Al$_3$Cu$_2$Ir in #65 by optB88-vdW → electronic DOS in a window of about ±0.2 eV centered on the Fermi energy 0.248 states/eV per atom